DFT results

Compound, Symmetry, System, Theory, Remark, Result
gas-phase reaction SiH3(CH2Ph) → SiH2 + toluene, -, -, ωB97M(2)//PBE0-D3(BJ), -, ΔH(298 K) of reaction 228.2 kJ/mol
zinc-blende SiGe, -, "Hf-for-Si substitution, ordered phase of the alloy, minimum-energy defect configuration at each q", DD-r2SCAN, not checked against measurements, "elastic dipole P at charge 0, with P_ij = P δ_ij (positive for expansion of the host) 8.2 eV"
amorphous InGaZnO4 quenched at 3 K/ps, -, "Zn atom (bonded to 4 O; to 5 O without the defect; 3.63 Å from the defect) at interstitial H (charge -1; as H on metal; nearest metals Zn at 1.6 Å, Zn at 1.7 Å, Ga at 2.7 Å, In at 2.9 Å and In at 3.3 Å)", HSE06 on r2SCAN geometries, such values missed their lab check; a learned potential made the glass; usually not the lowest form at this charge, C_Q(⁶⁷Zn) 21.5 MHz
CH3NCH* → CH2NCH* + H* on the Al-terminated θ-CuAl2(001) surface, -, -, r2SCAN+rVV10//rev-vdW-DF2, not checked against measurements, "reaction energy relative to isolated adsorbed species, without coadsorbate interactions 0.41 eV"
gas-phase reaction Al(C2H5)2Cl → Al(C2H5)(CH2)Cl + CH3, -, -, optB88-vdW//PBE0-D3(BJ), not checked against measurements, enthalpy change for the reaction at 298 K 333.5 kJ/mol
amorphous oxide with a metal composition of In:Ga:Zn = 1:3:6, -, "O atom (bonded to 1 In, 1 Ga and 1 Zn; 1.53 Å from the defect) at an O vacancy (charge +2; the missing O was bonded to 1 In and 3 Zn; nearest metals Zn at 2.2 Å, In at 2.4 Å, Zn at 2.8 Å, Ga at 3.0 Å and Zn at 3.0 Å)", LAK on r2SCAN geometries, such values missed their lab check; a learned potential made the glass, ¹⁷O NMR quadrupolar coupling parameter C_Q 4.26 MHz
otherwise bare In0.5Ga0.5As(110), -, "reaction CH3* + H* → CH4(g) (recombinative desorption) at two bonded surface atoms (Ga-CH3 and As-H), 1.46 nm² slab cell", r2SCAN+rVV10, one random arrangement of the alloy, "d(C–H) at the TS (bond formed) 1.60 Å; TS bond length of the Ga–C bond that is cleaved 2.13 Å; TS bond length of the As–H bond that is cleaved 1.81 Å; ν_i(TS), lower bound 1108 cm⁻¹"
single Sn adatom on α-cristobalite SiO2(101) with 4.9 F per nm², -, unreacted with the surface, GGA-PBEsol, the same calculation in r2SCAN+rVV10 missed its lab check; the program warned about an electronic state, "atomic binding energy to the surface, referenced to the atom in vacuum (positive if bound) 0.16 eV"
the reaction P2* → 2 P* on Ru(10-15), -, -, harmonic transition-state theory on RPBE//rev-vdW-DF2, the saddle has no imaginary mode on a rigid slab, "log10 k_fwd (s⁻¹) at 200 °C 12.7; log10 k_fwd (s⁻¹) at 300 °C 12.6; log10 k_fwd (s⁻¹) at 400 °C 12.6; log₁₀(k_−1/s⁻¹), reverse step, per site with θ = 1 for each reacting adsorbate, T = 300 °C -2.8"
W(110) (clean surface), -, "reaction Hf(NMe2)4 → C8H23HfN4* + H* (by C-H scission; Hf(NMe2)4 = tetrakis(dimethylamido)hafnium) at a full inhibitor layer of butanethiol (bound by BuSH → C4H9* + S* + ½ H2; 2.7 per nm²), lateral cell area: 1.48 nm²", rev-vdW-DF2//r2SCAN+rVV10, not checked against measurements, "transition-state level, with the zero of energy at the separated reactants 0.06 eV; barrier height measured from the adsorbed state 0.84 eV; ΔE_TS, inhibited minus uninhibited surface, each at its best site 3.10 eV; reaction energy before product desorption, relative to the separated reactants -0.27 eV"
gaseous ZrCl(OH)3, -, name: chlorotrihydroxozirconium, binary-encounter-Bethe (BEB) theory on Hartree-Fock orbitals with an ωB97M-V threshold, not checked against measurements; Hartree-Fock's electronic state may differ from DFT's, total ionization cross section at an incident electron energy of 100 eV 12.1 Å²; total ionization cross section at an incident electron energy of 200 eV 10.1 Å²; total ionization cross section at an incident electron energy of 500 eV 6.15 Å²; total ionization cross section at an incident electron energy of 1000 eV 3.78 Å²
one Ni atom on a perfect InSe monolayer without a substrate, -, -, rev-vdW-DF2 on r2SCAN+rVV10 geometries, not checked against measurements; a trap on the path costs more to leave, through-plane migration barrier across the sheet from the landing site 0.78 eV
amorphous indium gallium zinc oxide (In:Ga:Zn = 2:1:1 in atomic ratio) with interstitial oxygen, -, "at a site where it rests at charge 0 as a peroxide ion, with O bonded to In at 2.18 Å, Ga at 2.19 Å, In at 2.24 Å, and O bonded to In at 2.11 Å", HSE06 (relaxed in HSE06), "a learned potential made the glass; not checked against measurements, and a related check on crystals missed; the RPA puts such levels lower in energy; one site in one model", (0/2-) charge transition level below the CBM 0.83 eV
dimolybdenum nitride (Mo2N), #141, "silicon atoms randomly occupying molybdenum lattice sites, c = 6.2/100 per lattice site, or 9% relative to Mo sites only", GGA-PBEsol, "the perfect host distorts too; even the perfect host changes shape in PBEsol, so it may not keep this structure; a cell changed shape, which a film might not allow", smallest nearest-neighbour separation between silicon atoms 2.66 Å; shortest Si–N distance 1.78 Å; shortest Si–Mo distance 2.47 Å; smallest nearest-neighbour separation between nitrogen atoms 2.53 Å; shortest N–Mo distance 2.00 Å; smallest nearest-neighbour separation between molybdenum atoms 2.60 Å
otherwise H-covered Si(001)-2×1, -, "band of the wag of SiH2 bonded to Cl and Ge (one mode per cell) at the reacting site after the step SiH2Cl2(g) → SiH2Cl* + Cl* (at neighbouring atoms of two dimers in one row (bare Ge and bare Ge)), 2.4 nm² cell", GGA-PBEsol, "not checked against measurements; the product may have lower forms; rough, from few k-points", sum of the two in-plane components of the infrared intensity per cell 230 km/mol
polar tetragonal (P4mm) BaTiO3(001) slab between the (001) faces of two short-circuited vanadium electrodes, -, "16 cation planes thick, ending in TiO2 below and BaO above, bcc V strained to fit the film, abrupt single-domain model, polarized away from the top interface, at the interface that the polarization points toward", r2SCAN+rVV10, not checked against measurements; the electrode is strained by up to 5.9%, areal density of O(film)–V(electrode) contacts 12.7 per nm²; closest O(film)···V(electrode) contact 1.93 Å; mean contact distance between the film's oxygen and the electrode's vanadium atoms 1.93 Å; areal density of Ti(film)–V(electrode) contacts 31.8 per nm²; closest Ti(film)···V(electrode) contact 2.76 Å; mean contact distance between the film's titanium and the electrode's vanadium atoms 2.89 Å
"hydroxylated monoclinic ZrO2(-111), with 4.5 bridging OH per nm²", -, "surface Zr atom (bonded to 6 O, and to O of the adsorbate; 1.3 Å below the adsorbate-free surface's top heavy atom) beside the adsorbed product of the step O-Zr(NMe2)3* + H2O → O-Zr(NMe2)2(OH)* + HNMe2 (earlier: Zr(NMe2)4 binds at O-H and loses NMe2 as HNMe2), coverage 0.75 per nm²", r2SCAN+rVV10, the product may have lower forms, min. Zr-O bond distance 2.06 Å; distance from Zr to its farthest bonded O neighbor 2.24 Å; length of the Zr-O bond to the adsorbed species 2.22 Å
tungsten disilicide (WSi2), #139, B at an interstitial site, GGA-PBEsol, not checked against measurements; may not be converged with the cell's size, "E_f − E_f,min for B sites, W-rich limit bounded by zero native defect formation energy 2.90 eV; E_f − E_f,min for B sites, Si-rich limit bounded by zero native defect formation energy 0.36 eV; E_f − E_f,min for B sites at mid-range chemical potentials 1.58 eV"
bare Cu(111), -, "ordered monolayer of the phosphonic acid C10H6F17O3P (R-PO(OH)2 → RPO3H* + ½ H2, R = 1H,1H,2H,2H-perfluorodecyl), 3.64 molecules per nm², 2 per cell", r2SCAN+rVV10 on rev-vdW-DF2 geometries, not checked against measurements, SAM formation energy per molecule vs the unfunctionalized surface and gas-phase precursor (negative if exothermic) -2.44 eV; work function of the bare surface 4.93 eV
gas-phase dissociation Al(vinyl)Cl2 → Al(vinyl)Cl + Cl, -, -, B2GP-PLYP-D3(BJ)//ωB97X-D3(BJ), not checked against measurements, BDE(0 K) 5.07 eV
hexagonal gallium nitride, -, "migration of the S_N–V_N pair, path: the lowest for long-range travel within one plane, charge +2", r²SCAN, the pair may not be bound; not checked against measurements, migration barrier 4.20 eV
"aminated monoclinic HfO2(001), with 3.8 bridging NH2 and 3.8 bridging OH per nm², after adsorbing 1.9 HF per nm²", -, 1.05 nm² cell, r2SCAN+rVV10, "a rebuilt layer, which a real surface needn't reach; the starting surface has a lower form", number of cleaved back bonds in the supercell 2
the reactant complex of the gas-phase abstraction TiI4 + CH3 → TiI3 + CH3I, -, doublet, ωB97X-D3(BJ), -, length of the Ti–I bond that is cleaved in the reaction 2.51 Å; Mayer bond order of the Ti–I bond broken in the reaction 1.29; separation of the carbon and iodine atoms between which the reaction forms a bond 3.41 Å; MBO(C–I) for the bond formed during the reaction 0.00
a Si vacancy near the interface of Si3N4 on Si(001), -, "2.5 Å into the Si from interface 2, at a site bonded to 4 Si", r²SCAN, one site in one model; one charge is only metastable; includes a wider rearrangement of the stack; not converged with the cell's size; the same calculation in HSE06 missed its lab check, "E_t − E_v (0/-1), Si 0.81 eV"
first transition state in the aqueous cleavage of the Zr-N bond of Zr(OH)3-NHZr(OH)3 (a cluster model of the oxidised surface of a nitride of Zr) by HCl, -, "3 further explicit waters, etchant at 1 mol/L, its parts already together, a path on which the metal first binds the new group; at this point: Zr-Cl forms", B3LYP-D4/C-PCM, -, Zr-N bond distance (bond to the leaving group) 2.238 Å; magnitude of the imaginary frequency ν‡ 64 cm⁻¹; incipient Zr–Cl bond length 3.483 Å; angle between the incoming and leaving groups at the reaction center 69 degrees
dissociation of adsorbed AlCl2I into adsorbed AlClI and Cl on the Al/Rh-terminated RhAl(110) surface, -, -, RPBE//rev-vdW-DF2, this method puts whole depositions too far uphill; a pose with a barely broken bond is lower, "reaction energy relative to isolated adsorbed species, without coadsorbate interactions 0.02 eV"
Ta in place of Hf paired with N in place of O at the 180° domain wall on (010) in polar orthorhombic (Pca21) Hf0.5Zr0.5O2, -, "tetragonal pattern preserved, polar layers aligned, layered cation ordering along c, charge state 0, defect at (0, 0, 0) and (0.25, -0.25, 0.25) in the nonpolar parent cell, 3-fold coordinated O site, one defect per 53 Å² of wall area, wall motion with O remaining inside its cation tetrahedron", r2SCAN+rVV10, not checked against measurements, "barrier to domain-wall motion in the defect-free reference, same wall area 0.141 eV"
dissociation of Ta((CH3)3CNH2)(NH)* into Ta(NH)* and (CH3)3CNH2* on N-terminated ε-TaN(10-11), -, -, optB88-vdW//rev-vdW-DF2, this method puts whole depositions too far uphill, "reaction energy relative to isolated adsorbed species, without coadsorbate interactions -0.26 eV"
cubic boron phosphide, -, "phosphorus monovacancy (V_P), defect charge +1, carrier-phonon scattering not included", HSE06 (partly with r2SCAN force constants) + T-matrix and Boltzmann transport, "the same calculation in r2SCAN missed its lab check on dopants that give free carriers; from a small supercell, whose images affect the defect strongly; a lower structure may have been missed; this charge state may not be the stable one", n_defect for a 10% reduction in κ_L at 300 K 1.8e+18 per cm³; n_defect for a 50% reduction in κ_L at 300 K 2.6e+19 per cm³
gas-phase dissociative ionization e⁻ + i-C3F7CN → CF3CFCN + CF3⁺ + 2 e⁻, -, parent molecule: heptafluoroisobutyronitrile, r2SCAN-D4//ωB97X-D3(BJ), -, reaction threshold energy from thermochemistry at 0 K 12.12 eV
gas-phase reaction Ni(EtCp)2 → Ni(EtCp)(CH3) + cyclo[C(CH2)CHCHCHCH], -, -, RPBE//PBE0-D3(BJ), "the same calculation in ωB97M-V missed its lab check on main-group barriers; a bond opens before this saddle, over an unknown barrier", single-step activation enthalpy at 298 K 232.9 kJ/mol
trinickel aluminide (Ni3Al), #221, one F atom captured by the Al monovacancy, RPBE on rescaled r2SCAN geometries, "not checked against measurements; run without spin, though r2SCAN would give the crystal moments", log10 of the vacancy concentration per host atom required to trap 50% of the F at 100 °C -35.5; log10 of the vacancy concentration per host atom required to trap 50% of the F at 400 °C -20.8; log10 of the vacancy concentration per host atom required to trap 50% of the F at 800 °C -13.9